Calculated properties

Task: estimate the result of a mean-field microkinetic model on optB88-vdW//rev-vdW-DF2 (worse than guessing on published processes) for thermal atomic layer deposition of copper on Cu(111) with copper acetylacetonate (Cu(acac)2) followed by CH₃CH₂I and then H₂ (doses: 10 Pa for 2 s then 100 Pa for 10 s then 100 Pa for 10 s, with 5 s purges, acac: acetylacetonate) (remark: this model missed its lab check; the precursor already loosens a ligand as it lands; the model has no sink for the precursor's carbon, so any that stays limits growth; no growth of Cu; that may be false, as this functional puts deposition too far uphill; a gap in growth may be false, as a full layer can jam in the model).
Answer: net GPC (Cu, 200 °C) 0.010 atoms/nm²

Task: estimate the r²SCAN molecular dynamics result for a primary knock-on hafnium atom in HfO₂ (baddeleyite-type monoclinic phase, a < b < c, β = 99°, 7 O neighbours, 192 atoms at 0 K, PKA launched ≈3° from [-100], at 46° to the closest bond vector, impact parameter 0.9 Å to the O atom 3.4 Å along the path).
Answer: maximum PKA displacement at a recoil energy of 11.9 eV 1.61 Å, maximum PKA displacement at a recoil energy of 14.3 eV 2.04 Å, maximum PKA displacement at a recoil energy of 17.2 eV 2.43 Å, maximum PKA displacement at a recoil energy of 20.6 eV 2.69 Å, maximum PKA displacement at a recoil energy of 24.8 eV 2.94 Å and maximum PKA displacement at a recoil energy of 29.7 eV 3.28 Å

Q: What does LAK with a full core hole on r²SCAN geometries give for an O atom (neighbours Ga at 1.87 Å (which has 4 O), In at 2.25 Å (5 O), In at 2.25 Å (5 O), In at 2.41 Å (6 O)) in non-crystalline In–Ga–Zn oxide with [In]:[Ga]:[Zn] = 2:3:1 (pristine structure from quench run 5, 1 eV line broadening, absolute energy scale set by the measured peak of ZnO) (remark: not checked against measurements; a learned potential made the glass)?
A: The σ_peak (O K-edge absorption, 1st of 4 peaks) is 0.87 Mb, the X-ray absorption cross-section σ at the 2nd of 4 O K-edge peaks is 1.02 Mb, the peak absorption cross section σ_peak at the oxygen K edge (3rd peak out of 4) is 0.50 Mb and the σ_peak (O K-edge, peak 4 of 4) is 0.39 Mb.

Task: estimate the PBEsol (partly with r²SCAN force constants) + T-matrix and Boltzmann transport result for interstitial Co in zinc-blende GaAs in F-43m (charge +1, 2 unpaired electrons, no free-carrier scattering, 1e20 defects/cm³) (remark: the same calculation in r2SCAN missed its lab check on dopants that give free carriers; the defect's scattering is probably a little low; leaves out scattering by the defect's spin or reorientation).
Answer: κ_lat at 300 K with defect-induced IFC changes alone (defect mass set to zero) 26.9 W/(m·K)

Task: estimate the rev-vdW-DF2//r²SCAN+rVV10 result for the reaction HCl(g) → HCl(surface, split or whole) on Ge(111), with one H on each top Ge atom, after adsorbing 0.8 HCl per nm² (1.25 nm² cell) (remark: r2SCAN+rVV10 missed its lab check on metals; a rebuilt layer, which a real surface needn't reach).
Answer: coverage-averaged reaction energy, 0 → this coverage 0.00 eV

Task: estimate the r²SCAN ΔSCF result for the O atom (of those within 4 Å) whose 1s level changes most at an O vacancy (charge 0) in amorphous indium-gallium oxide (1:1 In:Ga) (remark: not checked against measurements; a learned potential made the glass; some sites may ionize in a larger cell; some sites aren't minima in HSE06; some sites include a lasting rearrangement of the glass).
Answer: site-averaged oxygen 1s core-electron binding energy shift (ΔCEBE) for the 3 sites bonded to 2 indium and 2 gallium atoms, relative to the oxygen mean in the defect-free film 0.11 eV, avg. ΔBE(O 1s) (3 sites bonded to 3 In, vs. mean O BE of the defect-free film) -0.51 eV, site-averaged oxygen 1s core-electron binding energy shift (ΔCEBE) for the 3 sites bonded to 3 indium and 1 gallium atoms, relative to the oxygen mean in the defect-free film -0.04 eV and site-averaged oxygen 1s core-electron binding energy shift (ΔCEBE) for the 5 sites bonded to 1 indium and 2 gallium atoms, relative to the oxygen mean in the defect-free film -0.18 eV

Task: estimate the r²SCAN+rVV10 result for Pca2₁ ZrO₂ with 6.25% Ho on cation sites, compensated by vacancies on 1.56% of O sites (0 GPa, Zr₃₀Ho₂O₆₃ quasirandom supercell, single configuration) (remark: not checked against measurements; 4f levels left out).
Answer: theoretical energy gap (counting any defect levels) 3.72 eV

Task: estimate the r²SCAN with half a core hole result for an O atom (neighbours In at 2.11 Å (which has 6 O), In at 2.16 Å (6 O), In at 2.21 Å (6 O), Zn at 2.22 Å (5 O)) in non-crystalline In–Ga–Zn oxide with [In]:[Ga]:[Zn] = 3:2:1 (pristine structure from quench run 6, 1 eV line broadening, absolute energy scale set by the measured peak of ZnO) (remark: not checked against measurements; a learned potential made the glass).
Answer: σ_peak (O K-edge absorption, 1st of 4 peaks) 1.15 Mb, X-ray absorption cross-section σ at the 2nd of 4 O K-edge peaks 0.83 Mb, peak absorption cross section σ_peak at the oxygen K edge (3rd peak out of 4) 0.84 Mb and σ_peak (O K-edge, peak 4 of 4) 0.84 Mb

Q: What does RPBE//rev-vdW-DF2 give for hydrogen transfer to the surface (SiH₂I₂* → SiHI₂* + H*) on Si-terminated C54-TiSi₂(111) with an initial I adatom density of 5.9 nm⁻² (cell cross-section 1.36 nm^2) (remark: the layer has a lower arrangement that the search missed; the surface itself rearranges; only an estimate, as no saddle converged; the reactant is unbound in this method, so this means little)?
A: The intrinsic activation energy of the surface step, from the adsorbed reactant is 1.88 eV.

Q: What does transition-state theory on RPBE with PBEsol's prefactor give for a single Pt atom adsorbed on the Ti(0001) surface at a biaxial tensile strain of 1.5% (remark: not checked against measurements)?
A: The hopping rate per path in the easiest direction at 25 °C is 2.2e+08 s⁻¹, the hopping rate per path in the easiest direction at 100 °C is 1.4e+09 s⁻¹, the hopping rate per path in the easiest direction at 250 °C is 1.2e+10 s⁻¹ and the hopping rate per path in the easiest direction at 400 °C is 3.8e+10 s⁻¹.

Task: estimate the RPBE result for a single H adatom on the Al(110) surface (remark: the same calculation in r2SCAN+rVV10 missed its lab check on barriers).
Answer: ΔE_hop, easy direction 0.312 eV and E_d (hopping, second easiest direction) 0.389 eV

Q: What does rev-vdW-DF2 give for atomic O adsorbed on Ru/Si-terminated CsCl-type RuSi(110) precovered with 12.3 Si per nm² (cell cross-section 0.97 nm^2)?
A: The shortest adsorbate-to-substrate O–Si bond distance is 1.68 Å.